First-principles data

With HSE, we obtain for C$_{6}$H$_{10}$Br$_{2}$Cl$_{2}$CuN$_{8}$ in P2$_{1}$/c, no. 14 a calculated energy band gap of 2.48 eV. With r²SCAN, we obtain for Zn$_{2}$Ni$_{3}$Mo in P4/mmm, no. 123 a calculated energy band gap of 0.00 eV. With HSE, we obtain for Mg2BrCl3 in R-3m a calculated energy band gap of 6.52 eV. Calculations on Rh$_{2}$Mn$_{2}$O$_{7}$ in Fd-3m, no. 227 with HSE yield a calculated energy band gap of 0.00 eV. With HSE, we obtain for Hf$_{3}$Lu$_{4}$O$_{12}$ in P-1, no. 2 a calculated energy band gap of 6.14 eV. With HSE, we obtain for SiAsCl in R3m, no. 160 a calculated energy band gap of 2.67 eV. With HSE, we obtain for OsNa$_{2}$K$_{3}$O$_{6}$ in C2/m, no. 12 a calculated energy band gap of 1.34 eV. With r²SCAN, we obtain for Ho$_{2}$Te$_{4}$O$_{11}$ in C2/c, no. 15 (remark: 4f levels left out) a calculated energy band gap of 3.81 eV. Calculations on C8H8I2 in P21/c with HSE yield a calculated energy band gap of 3.38 eV. With HSE, we obtain for BaGeSe$_{3}$ in Cmce, no. 64 a calculated energy band gap of 1.67 eV. With HSE, we obtain for Pd$_{2}$Ni$_{4}$O$_{9}$ in P-3c1, no. 165 a calculated energy band gap of 0.00 eV. Calculations on RuHg$_{2}$KCl$_{8}$ in P-1, no. 2 with r²SCAN+rVV10 yield a calculated energy band gap of 0.85 eV.